DFT results

Crystal, Space group, System, Theory, Remark, Result
Ti8Fe6IrRh, I4/mmm, -, PET-OMat-S (machine-learned potential), -, transverse wave speed cT in a polycrystalline solid 3.003 km/s; Debye temperature from elastic wave velocities 421.3 K
Ag4Al3, Cm, "(010) surface, 4.4 Å film", HSE06, doubtful: it includes the strain energy of another functional's geometry, surface energy per unit area 0.97 J/m2